Q: What does DD-PBE0 on HSE06 geometries give for an Ir substitutional on Si (Ir(Si)) in α-quartz silica (P3221) (charge 0, spin 3/2, about C1 symmetry, nucleus: Ir with 4 O at 1.84 to 1.86 Å, part of the defect and with the most spin) (remark: transition-metal guests' couplings missed their lab check; the orbital term is left out, and may be large; the isotropic part lacks core polarization)?
A: The axial ¹⁹³Ir hyperfine coupling b (A∥ = a + 2b) is -2.72 MHz.

Q: What does HSE06 hybrid DFT give for an interstitial Ir atom (Ir(i)) in c-silicon (charge 0, spin 1/2, about Cs symmetry, nucleus: Ir with 6 Si at 2.33 to 2.44 Å, part of the defect, 2.33 Å from the atom with the most spin) (remark: transition-metal guests' couplings missed their lab check; the orbital term is left out, and may be large; the isotropic part lacks core polarization; in a test radical the isotropic part was over 25% off the all-electron value)?
A: The axial ¹⁹³Ir hyperfine coupling b (A∥ = a + 2b) is -5.22 MHz.